DFT results

At the r2SCAN level, an Ag atom occupying an Al lattice site in cubic ordered AlSb0.125As0.875 [F-43m] (ordered alloy, 16e site, 4 As neighbours at a mean 2.48 Å) shows a r_min(Ag–As), charge state q = -1 of 2.56 Å, a Δr(Ag) from the lattice site, q = -1 of 0.04 Å, a r_min(Ag–As), charge state q = -2 of 2.55 Å and a Δr(Ag) from the lattice site, q = -2 of 0.03 Å.